individual Ir atom on a free-standing 1H-MoSe$_{2}$ membrane with a single-atom Mo vacancy
functional: r2SCAN+rVV10
remark: not checked against measurements; a trap on the path costs more to leave; leaving the opening costs more
through-plane migration barrier across the sheet from the landing site: 0.12 eV

metathesis reaction MoO$_{2}$F$_{2}$ + AlH(CH$_{3}$)$_{2}$ → MoH(O)$_{2}$F + Al(CH$_{3}$)$_{2}$F in the gas phase
functional: PBE0-D3(BJ)//ωB97X-D3(BJ)
remark: not checked against measurements
ΔH of reaction at 298 K: -66.3 kJ/mol

Si(CH$_{3}$)$_{2}$(CHCH$_{2}$)* fragmentation step giving Si(CH$_{3}$)(CHCH$_{2}$)* + CH$_{3}$* on an Cu(111) slab
functional: rev-vdW-DF2
remark: not checked against measurements
surface reaction energy ΔE, each adsorbate in its own cell: 0.95 eV

rhodium silicide in Pnma, Si-rich by 0.2 at.%
functional: PBEsol + transition-state theory with r2SCAN vibrations
remark: the same calculation in r2SCAN missed its lab check on diffusion in compounds; a lower path may exist
E$_{a}$ of the formula-unit net-transport diffusivity (not tracer) at 300 °C, ∥ c: 3.08 eV
log10[D$_{f}$.u. (cm² s⁻¹)] for net mass transport, not tracer diffusion, at 100 °C, ∥ c: -46.4
log10[D$_{f}$.u. (cm² s⁻¹)] for net mass transport, not tracer diffusion, at 300 °C, ∥ c: -31.9
log10[D$_{f}$.u. (cm² s⁻¹)] for net mass transport, not tracer diffusion, at 400 °C, ∥ c: -27.9

Si(110) covered with hydrogen except at the reacting site, band of the bend of SiH bonded to Ge and two Si (2 modes per cell) at the reacting site after the step SiH4(g) → SiH3* + H* (at two bonded surface atoms (bare Ge and bare Ge)), simulation cell of 1.3 nm²
functional: rev-vdW-DF2
remark: not checked against measurements; the product may have lower forms
absolute IR intensity A per cell (E-field perpendicular to the surface): 1.6 km/mol

fluorine–cadmium neutral-atom pair in isolation, lowest state found, E$_{int}$/V$_{nn}$, with V$_{nn}$ the nuclear repulsion energy
functional: scalar-relativistic r2SCAN
remark: not checked against measurements
screening function χ at an internuclear separation of 1.1 Å: 0.00727
screening function χ at an internuclear separation of 1.2 Å: 0.00467
screening function χ at an internuclear separation of 1.3 Å: 0.00279
screening function χ at an internuclear separation of 1.4 Å: 0.00147
screening function χ at an internuclear separation of 1.5 Å: 0.000560
screening function χ at an internuclear separation of 1.6 Å: -4.88e-05

Al_Mo in free-standing monolayer 2H-MoS$_{2}$
functional: r2SCAN+rVV10
remark: such values missed their lab check
charge-state transition level (-1/-2) referenced to the VBM: 1.95 eV
charge-state transition level (-1/-2) under the CBM: -0.18 eV
(-1/-2) charge transition level relative to the vacuum level: -4.21 eV

amorphous indium gallium zinc oxide (In:Ga:Zn = 1:4:1 in atomic ratio) with interstitial hydrogen, sample #8, 174 atoms
functional: HSE06 + transition-state theory with r2SCAN prefactors
remark: a learned potential made the glass; the activation energy is too high, to judge by measurements
activation energy of the defect diffusion coefficient, charge +1, 100–400 °C: 1.48 eV
log D$_{0}$ (base 10, D$_{0}$ in cm²/s) from the Arrhenius relation D = D$_{0}$ exp(-E$_{a}$/kT), q = +1, 100 to 400 °C: -0.2

unmodified β-Ga$_{2}$O$_{3}$(010) surface, reaction GaCl3(PMe3)2* + 3 H* (on O) → Ga vacancy holding 3 H + GaCl3(PMe3)2(g) at a top Ga atom (originally bonded to 3 O), cell area 1.37 nm²
functional: rev-vdW-DF2//r2SCAN+rVV10
remark: not checked against measurements; a state may be metastable; the surface is metastable, as it has a lower form
energy cost of releasing the etch product from the surface into the gas phase: 2.56 eV

bare TiN(100) slab, reaction [C4H10O3P]* + Ru(chd)(CO)3 → [C4H10O3P]Ru(chd)(CO)2* + CO (Ru(chd)(CO)3 = tricarbonyl(1,3-cyclohexadiene)ruthenium) at a full inhibitor layer of butylphosphonic acid (bound by BuPO3H2 → PC4H10O3* + ½ H2; 5.6 per nm²), less one molecule per cell,, lateral cell area 1.78 nm², under 10 Pa of gas
functional: transition-state theory on optB88-vdW//r2SCAN+rVV10
remark: not checked against measurements; from a constrained structure, not a true saddle; the final products' energy is unknown; with estimated vibrations
log₁₀ of the net reaction rate per surface site (s⁻¹) at 150 °C, side reactions ignored: -46.8
log₁₀ of the net reaction rate per surface site (s⁻¹) at 250 °C, side reactions ignored: -38.4
log₁₀ of the net reaction rate per surface site (s⁻¹) at 350 °C, side reactions ignored: -32.7

gaseous Mg(vinyl)2, name: divinylmagnesium
functional: ωB97M-V//ωB97X-D3(BJ)
Mg 3s weight in the excess-electron MO of the relaxed anion: 45 %
C 2p weight in the excess-electron MO of the relaxed anion: 9 %
C 2s weight in the excess-electron MO of the relaxed anion: 7 %
portion of the geometry-optimised anion's extra-electron orbital falling outside the shells occupied in the free atoms: 38 %
√⟨r²⟩ of the excess-electron orbital at the anion's equilibrium structure: 2.7 Å

H$_{2}$O on clean NiAl(110), molecular adsorbate, areal density 1.08 nm⁻²
functional: rev-vdW-DF2
remark: the same calculation in r2SCAN+rVV10 missed its lab check
adsorption energy, defined as E(adsorbate/surface) − E(surface) − E(free adsorbate): -0.55 eV

CHCHCHC(CH)CHC(ads) → CCHCHC(CH)CHC(ads) + H(ads) on the Ru(0001) surface
functional: RPBE//rev-vdW-DF2
E$_{a}$ from the adsorbed reactant: 0.25 eV

hydroxylated monoclinic ZrO2(-111), with 4.5 bridging OH per nm², N atom (in C7H12NOZr; bonded to 2 C and Zr, and to Zr of the surface) of the adsorbed product of the step O-Zr(C5H5)(NMe2)2* + H2O → O-Zr(C5H5)(NMe2)(OH)* + HNMe2 (earlier: ZrCp(NMe2)3 binds at O-H and loses NMe2 as HNMe2), coverage 0.75 per nm²
functional: HSE06 ΔSCF on r2SCAN+rVV10 geometries
remark: its lab check passed, but had no case like this; the product may have lower forms
BE(N 1s) relative to E$_{vac}$ of the surface prior to adsorption (single-line experimental calibration): 402.74 eV

the gas-phase dissociative electron attachment e⁻ + CH2FI → CHFI + H⁻
functional: B2GP-PLYP-D3(BJ)//ωB97X-D3(BJ)
remark: not checked against measurements
E$_{th}$ (thermochemical, 0 K): 3.61 eV

cobalt at the Σ7 (321)[$\bar{1}$11] symmetric tilt grain boundary in fcc rhodium, area per solute atom of 0.81 nm²
functional: RPBE
remark: only its sign in r2SCAN was checked against measurements
Rice-Wang change in cleavage work per impurity atom (negative when embrittling), impurity at its minimum-energy site on either cleaved surface: 0.04 eV